DFT results

* SnRh4FeMg2 (#123): r²SCAN net magnetization 0.6 Bohr magnetons per atom